Simulation summary

r2SCAN run on Cu6AuSn (space group P4/mmm) finished: mean density of states in a window of roughly ±0.2 eV centred on E_F = 0.301 states/eV per atom
rVV10 run on SnC (space group P3m1) finished: mean density of states in a window of roughly ±0.2 eV centred on E_F = 0.235 states/eV per atom
PBE run on MnSnSe3 (space group R3), magnetic ordering: ferromagnetic finished: mean density of states in a window of roughly ±0.2 eV centred on E_F = 0.414 states/eV per atom, spin polarisation near the Fermi level = 11.39 %, max. atomic spin moment m_s = 3.997 μ_B
WC+SOC run on Sb (space group Pm-3m), at p = 2 GPa finished: mean density of states in a window of roughly ±0.2 eV centred on E_F = 0.464 states/eV per atom, Fermi velocity averaged over the Fermi surface = 15.74 10⁵ m/s
AM05 run on ordered InP0.5Sb0.5 (space group R-3m) finished: mean density of states in a window of roughly ±0.2 eV centred on E_F = 0.467 states/eV per atom, Fermi velocity averaged over the Fermi surface = 8.122 10⁵ m/s
PBEsol run on La2NiZnSb4 (space group P-4m2), at p = 2 GPa finished: mean density of states in a window of roughly ±0.2 eV centred on E_F = 0.307 states/eV per atom
PBEsol run on LaMn2Ag3 (space group P6/mmm) finished: mean density of states in a window of roughly ±0.2 eV centred on E_F = 0.833 states/eV per atom, spin polarisation near the Fermi level = -42.85 %, max. atomic spin moment m_s = 3.560 μ_B
r2SCAN run on In4C3 (space group R-3m) finished: mean density of states in a window of roughly ±0.2 eV centred on E_F = 0.020 states/eV per atom
PBEsol run on hcp Tm, under uniaxial strain of -3% in the [11-20] direction (remark: doubtful) finished: mean density of states in a window of roughly ±0.2 eV centred on E_F = 8.644 states/eV per atom, E(ε) − E(0) = 3.101 meV per atom
PBE run on CrNiBr6, free-standing 2D crystal finished: mean density of states in a window of roughly ±0.2 eV centred on E_F = 0.787 states/eV per atom, spin polarisation near the Fermi level = -72.20 %, max. atomic spin moment m_s = 2.917 μ_B
r2SCAN run on TaAs (space group F-43m) finished: mean density of states in a window of roughly ±0.2 eV centred on E_F = 1.142 states/eV per atom, Fermi velocity averaged over the Fermi surface = 3.022 10⁵ m/s, relative energy E_rel (reference: I41md structure) = 1040 meV per atom
revTPSS run on MgZn2 (space group C2/c) finished: mean density of states in a window of roughly ±0.2 eV centred on E_F = 0.260 states/eV per atom